compound & symmetry & case & theory & remark & result \\
\hline
wurtzite indium mononitride & - & Sn atom occupying an In lattice site (Sn$_{In}$), charge +1 & r²SCAN & - & Sn self-force constant along the softest principal axis 20.0 eV/Å²; intermediate principal value of the onsite force-constant tensor Φ$_{ii}$ of the tin atom 20.9 eV/Å²; on-site force constant of Sn along the stiffest direction 20.9 eV/Å² \\
beta-Si3N4 & P63/m & interstitial Fe, charge -2, spin 1, about Cs symmetry, nucleus: N with 3 Si at 1.75 to 1.79 Å, 2.45 Å from the atom with the most spin & r²SCAN on HSE06 geometries & in a test radical the isotropic part was over 25% off the all-electron value & a$_{iso}$(¹⁴N) 2.11 MHz; ¹⁴N anisotropic hyperfine constant b (A∥ = a + 2b) 0.57 MHz \\
copper (Cu) & Fm$\bar{3}$m & free-standing (111) slab, 0.62 nm thick,, 3 atomic layers, with 9 F atoms/nm² adsorbed in an ordered layer on the top face & RPBE on rescaled r²SCAN geometries & - & N(E$_F$) per atom of the conductor 0.314 states/(eV atom) \\
amorphous InGaZnO4 of low density (4.75 g/cm³) & - & O atom (bonded to 1 In, 1 Ga and 1 Zn; 3.27 Å from the defect) at interstitial H (charge -1; as a hydroxyl; nearest metals Ga at 2.5 Å, Zn at 2.7 Å, In at 2.8 Å, In at 3.1 Å and In at 3.1 Å) & r²SCAN & not checked against measurements; a learned potential made the glass; metals trap two of the electrons, and in HSE06 such forms are almost never as stable as charge +1; includes a lasting rearrangement of the glass; without the cell's charged background, about 0.2 eV higher per unit of positive charge; with the core hole its sign may differ & initial-state O 1s binding energy relative to the average for oxygen in the defect-free film -0.04 eV; defect-induced initial-state shift in the O 1s binding energy of the same atom 0.05 eV \\
NiCl$_2$(10$\bar{1}$4) & - & reaction Ni* + CNCH3(g) → Ni(CNCH3)* at a top Ni atom (originally bonded to 5 Cl), 1.44 nm² cell & HSE06-D3(BJ)//r²SCAN+rVV10 & not checked against measurements & reaction energy ΔE for taking up the ligand -1.04 eV \\
Al$_2$O$_3$(0001) (α phase, fluorinated, bridging F: 15.3 nm⁻²) & - & surface Al atom (bonded to 3 O and 2 F; 1.2 Å below the adsorbate-free surface's top heavy atom) beside reacted SiH2 (turned into FH2Si (with F from the slab, on Al)), coverage 0.73 per nm² & PBEsol ΔSCF on r²SCAN+rVV10 geometries & its lab check passed, but had no case like this; its calibration, in a metal, may not carry over; other products may be lower & E$_B$(Al 2p3/2) (adsorbate-free surface E$_{vac}$ = 0, calibrated to one experimental line) 81.32 eV \\
zinc-blende AlP & F-43m & Ge on P's site & DD-RSH-CAM & this method missed its lab check & ε(0/+1) − E$_v$ 0.47 eV; E$_c$ − ε(0/+1) 2.02 eV; ε(-1/0) − E$_v$ 1.01 eV; E$_c$ − ε(-1/0) 1.48 eV \\
H-covered Si(001)-2×1 & - & reaction Si3H8(g) + H* → Si2H5* + SiH4(g) (exchange with a surface group; the molecule's Si atom gives one of its own H atoms to the leaving group, and takes the surface's) at a surface Ge atom next to Ge, 2.36 nm² cell & transition-state theory on rev-vdW-DF2//r²SCAN+rVV10 & not checked against measurements & log₁₀ of the first-order rate constant for reaction from the adsorbed state, in s⁻¹, at 800 °C 4.9; log₁₀ of the first-order rate constant for reaction from the adsorbed state, in s⁻¹, at 1000 °C 6.1 \\
aqueous cleavage of the Si-N bond of SiF3-NHSiH3 (a cluster model of silicon nitride) by water (helped by acetic acid) & - & 3 further explicit waters, etchant at 1 mol/L, associative path & r²SCAN-D4/SMD//B3LYP-D4 & this method missed its lab check; in ωB97M-V/SMD it lies below a neighboring minimum, so is no barrier from that side & ΔG‡(TS2, H transfer) measured from the separated reactants at 25 °C -2.0 kJ/mol \\
Si(111) with all top-layer Si atoms singly H-terminated & - & reaction Si-H* + AlCl3 → Si-AlCl2* + HCl (ligand exchange on a hydrogen-ended surface), 1.15 nm² cell & transition-state theory on RPBE//r²SCAN+rVV10 & not checked against measurements & log_10 r for barrier crossing from the gas phase (r in s⁻¹ per unoccupied site, p = 1 Torr, T = 100 °C) -20.2; log_10 r for barrier crossing from the gas phase (r in s⁻¹ per unoccupied site, p = 1 Torr, T = 200 °C) -15.5; log_10 r for barrier crossing from the gas phase (r in s⁻¹ per unoccupied site, p = 1 Torr, T = 300 °C) -12.5; log_10 r for barrier crossing from the gas phase (r in s⁻¹ per unoccupied site, p = 1 Torr, T = 400 °C) -10.3 \\
amorphous oxide of In and Ga in the atomic ratio 1:1 & - & Ga atom (bonded to 4 O; 1.69 Å from the defect) at an O vacancy (charge +2; the missing O was bonded to 1 In and 2 Ga; nearest metals Ga at 1.7 Å, Ga at 1.8 Å, In at 2.1 Å, Ga at 3.0 Å and Ga at 3.2 Å) & r²SCAN & not checked against measurements; a learned potential made the glass; without the cell's charged background, about 0.2 eV higher per unit of positive charge; with the core hole its sign may differ & initial-state Ga 1s binding energy relative to the average for gallium in the defect-free film -0.22 eV; defect-induced initial-state shift in the Ga 1s binding energy of the same atom -0.23 eV \\
isolated neutral Be–N diatomic system & - & lowest electronic state found, classical scattering by the repulsive part of the potential, by centre-of-mass energy & scalar-relativistic r²SCAN & not checked against measurements & transport cross-section σ$_{tr}$ at E = 100 eV 0.989 Å²; transport cross-section σ$_{tr}$ at E = 300 eV 0.417 Å²; transport cross-section σ$_{tr}$ at E = 1000 eV 0.145 Å²; transport cross-section σ$_{tr}$ at E = 3000 eV 0.0430 Å² \\
breaking of the Si–Ge bond in the SiGe model compound SiH$_2$(GeH$_3$)-GeH$_3$ by the HO$_2$⁻ ion (its O–O bond remaining unbroken) under aqueous conditions & - & 3 further explicit waters, etchant at 1 mol/L, associative path & PBE0-D3(BJ)/SMD//B3LYP-D4 & this method missed its lab check; ωB97M-V's barriers for Ge and SiGe are far above those from measured etch rates & ΔG‡(25 °C, largest rise from reactants or any earlier minimum) 48.2 kJ/mol; log10(k$_{Eyring}$/s⁻¹) per bond at 25 °C with 1 mol/L etchant 4.3 \\
the reaction Al(CH3)Cl2* → AlCl2* + CH3* on W(110) & - & - & rev-vdW-DF2 & this method puts whole depositions too far uphill; a pose with a barely broken bond is lower & surface reaction energy ΔE, each adsorbate in its own cell -0.13 eV \\
polar orthorhombic (Pca21) Hf0.5Zr0.5O2 with Mg on 3.12% of the cation sites and compensating vacancies on 1.56% of the O sites & - & (001) film at -2% biaxial strain, one quasi-random Zr16Hf15MgO63 cell, lowest unconstrained path found for polarization reversal in 32 formula units & DFT-LDA & not checked against measurements; the path passes a structure below both polar states & polarization reversal barrier 30.4 meV per formula unit \\
the aqueous cleavage of the Ge-Si bond of GeH(SiH3)F-SiH3 (a cluster model of SiGe) by F⁻ & - & 3 further explicit waters, etchant at 1 mol/L, associative path & ωB97M-V/SMD//B3LYP-D4 & this method missed its lab check; ωB97M-V's barriers for Ge and SiGe are far above those from measured etch rates & gas-phase electronic term ΔE‡_gas of the Gibbs energy of activation at 25 °C 10.8 kJ/mol; continuum solvation contribution to ΔG‡ at 25 °C 76.5 kJ/mol; ΔZPVE term in ΔG‡ (25 °C) -3.3 kJ/mol; thermal enthalpy term ΔH‡_therm of the Gibbs energy of activation at 25 °C -2.6 kJ/mol; activation entropy term −TΔS‡ at 25 °C 61.8 kJ/mol \\
molecularly adsorbed H(acac) on Rh(211) & - & Hacac: acetylacetone (enol) & detailed balance with unit sticking on rev-vdW-DF2 & this method missed its lab check on binding energies & lg(k$_{des}$/s⁻¹) at T = 200 °C -2.4; lg(k$_{des}$/s⁻¹) at T = 300 °C 1.2; lg(k$_{des}$/s⁻¹) at T = 400 °C 3.7 \\
amorphous phase of In-Ga-Zn-O with 4:2:3 cation stoichiometry & - & O vacancy (charge +1; the missing O was bonded to 1 In, 1 Ga and 1 Zn; nearest metals Ga at 1.7 Å, In at 2.3 Å, Zn at 2.4 Å, In at 2.9 Å and Zn at 3.2 Å) & HSE06 on r²SCAN geometries & not checked against measurements; a learned potential made the glass; it may ionize in a larger cell; this form is never the stable one in HSE06 & RMS field spread σ$_B$ of the whole In, Ga and H EPR hyperfine pattern about its center of gravity 76.6 mT; square root of the second central moment of the full EPR spectrum due to In, Ga and H hyperfine interactions without the nucleus contributing most 32.2 mT; participation ratio P of the spin distribution (~170-atom cell, whole cell = 1) 0.038 \\
amorphous phase of In-Ga-Zn-O with 2:1:1 cation stoichiometry & - & O atom (bonded to 1 In, 1 Ga and 1 Zn; 3.28 Å from the defect) at an O vacancy holding two H (charge +2; as one H on metal and a hydroxyl; the missing O was bonded to 3 In and 1 Zn; nearest metals Zn at 1.8 Å, In at 2.1 Å, In at 2.4 Å, In at 2.4 Å and Ga at 3.8 Å) & r²SCAN & not checked against measurements; a learned potential made the glass; without the cell's charged background, about 0.2 eV higher per unit of positive charge; with the core hole its sign may differ & initial-state O 1s binding energy relative to the average for oxygen in the defect-free film -0.21 eV; defect-induced initial-state shift in the O 1s binding energy of the same atom 0.17 eV \\
MoOI4 adsorbed on Si-terminated Mo5Si3(110) & - & - & r²SCAN+rVV10//rev-vdW-DF2 & the same calculation in rev-vdW-DF2 missed its lab check on binding energies; some starts fell apart, so it may be short-lived & adsorption Gibbs free energy ΔG$_{ads}$(T, p) at T = 200 °C and p = 10 Pa, harmonic approximation -3.36 eV; adsorption Gibbs free energy ΔG$_{ads}$(T, p) at T = 300 °C and p = 10 Pa, harmonic approximation -3.05 eV; adsorption Gibbs free energy ΔG$_{ads}$(T, p) at T = 400 °C and p = 10 Pa, harmonic approximation -2.75 eV \\
Ru(s) & P63/mmc & etch reaction Ru(s) + 4 CO(g) → Ru(CO)4(g) & rev-vdW-DF2//r²SCAN+rVV10 & only r2SCAN+rVV10 has a lab check's verdict & net reaction energy per atom removed -1.98 eV \\
the aqueous cleavage of the Si-O bond of SiF2-O in the ring SiF2O(SiH2O)2 (a cluster model of strained SiO2) by OH⁻ & - & 3 further explicit waters, etchant at 1 mol/L, associative path & r²SCAN-D4/SMD//B3LYP-D4 & this method missed its lab check & relative Gibbs energy of the pre-reactive complex (25 °C, separated reactants as zero) 25.0 kJ/mol; G$_{rel}$ of the Si–O bond-forming, H-transfer transition state TS1 (25 °C, zero at separated reactants) 21.8 kJ/mol; Gibbs energy of the addition intermediate at 25 °C measured from the isolated reactants -52.7 kJ/mol; relative free energy of TS2 at 25 °C (Si-O cleavage, separated reactants taken as zero) -24.1 kJ/mol; Gibbs free energy change from the separated reactants to the product complex at 25 °C -72.5 kJ/mol \\
gas-phase reaction SiH3N(CH3)2 → HN(CH3)2 + SiH2 & - & - & ωB97M-V//PBE0-D3(BJ) & this method missed its lab check on main-group barriers & enthalpy barrier at 298 K for one step 275.9 kJ/mol \\
amorphous In-Ga-Zn oxide (In:Ga:Zn = 3:1:1) & - & O atom (bonded to 3 In; 3.46 Å from the defect) at interstitial H (charge +1; as a hydroxyl; nearest metals Zn at 2.5 Å, In at 2.7 Å, Zn at 2.7 Å, In at 2.8 Å and Zn at 2.8 Å) & r²SCAN & such values missed their lab check; a learned potential made the glass & C_Q(¹⁷O) 4.57 MHz; EFG tensor asymmetry 0.06 \\